First-principles data

| Compound | Space group | System | Theory | Result |
|---|---|---|---|---|
| intermetallic IrCu | P-6m2 | - | PBE | lowest optical phonon at the zone centre (negative if imaginary) 97.68 cm⁻¹ |
| WMoS2Te2 | - | sheet, +2% biaxial strain in its plane | SCAN | calculated band gap 1.13 eV |
| hafnium zirconium titanium nitride (HfZrTiN3) | P-3m1 | ordered, space group P-3m1, 0% unlike pairs | r²SCAN | calculated band gap 0.00 eV |
| HgCd7S6Te2 | P3m1 | +2% biaxial strain in the (0001) plane | HSE06 | calculated smallest direct gap 0.524 eV |